compound	symmetry	system	method	result
Pd2InGa	P63/mmc	Sn substituting for In, 1 in 8	r2SCAN-L	density of states within about 0.4 eV of the Fermi level 0.282 states/eV per atom
AuPd3Sb8	#148	Bi substituting for Sb (next to 1 Au, 2 Pd and 1 Sb), 1 out of 16	HSE06	density of states within about 0.4 eV of the Fermi level 0.292 states/eV per atom
ReMo3S6Te2	#25	neutral Te-on-S antisite (site 3 of 3), 24 atoms per supercell	HSEsol	density of states within about 0.4 eV of the Fermi level 0.168 states/eV per atom
CoSe	#160	-	r2SCAN+SOC	density of states within about 0.4 eV of the Fermi level 0.675 states/eV per atom
Ir2SrO6	#162	Rh substituting for Ir, 1 out of 6	LDA	density of states within about 0.4 eV of the Fermi level 0.732 states/eV per atom; spin polarisation near the Fermi level 2.65 %; net spin moment of the cell 3.972 μB; largest spin moment on one atom 0.508 μB
Zn4ScLa	#216	-	HSE06	density of states within about 0.4 eV of the Fermi level 0.481 states/eV per atom
hcp Ti	-	substitutional Mg impurity, 1 out of 36	r2SCAN	density of states within about 0.4 eV of the Fermi level 1.111 states/eV per atom
Nb5Ge2Sb	Fmmm	Cd substituting for Sb, 1 in 4	r2SCAN	density of states within about 0.4 eV of the Fermi level 0.463 states/eV per atom
MnZrP	#62	Hf substituting for Zr, x_Hf = 25%	PBEsol	density of states within about 0.4 eV of the Fermi level 0.542 states/eV per atom; spin polarisation near the Fermi level -22.65 %; net spin moment of the cell 7.399 μB; largest spin moment on one atom 1.881 μB
Al6P5Sb	#156	S substituting for P (site 5 of 5), 1 out of 15	PBEsol	density of states within about 0.4 eV of the Fermi level 0.123 states/eV per atom
Pd6Sc3LuY2	#71	-	PBEsol	density of states within about 0.4 eV of the Fermi level 0.681 states/eV per atom; highest zone-centre vibration of the computed cell 218.9 cm⁻¹; energy of mixing from YScPd2 and LuScPd2 in the Fm-3m structure 0.198 meV/atom
Gd3GaO	Pm-3m	-	HSE06	density of states within about 0.4 eV of the Fermi level 0.444 states/eV per atom; spin polarisation near the Fermi level 35.59 %; largest spin moment on one atom 7.060 μB